{"formula": "amorphous InGaZnO4 (cooled at 270 K/ps)", "case": "In atom (neighbours O at 2.02, 2.12, 2.12, 2.20 and 2.43 Å; nearest metal In at 3.02 Å; 5.57 Å from the defect) at an O vacancy holding one H (charge 0; as H on metal; the missing O was bonded to 1 In, 1 Ga and 1 Zn; nearest metals Zn at 1.4 Å, Ga at 2.0 Å, In at 3.0 Å, In at 3.2 Å and Ga at 3.3 Å)", "xc": "LAK on r²SCAN geometries", "remark": "a learned potential made the glass; it may ionize in a larger cell; this form is never the stable one in HSE06", "s-channel spin population in the atom's projector augmented-wave sphere [electrons]": 0.002, "α minus β p-electron population in the atom's PAW sphere [electrons]": 0.001, "local d spin magnetization in the PAW sphere [electrons]": 0.000}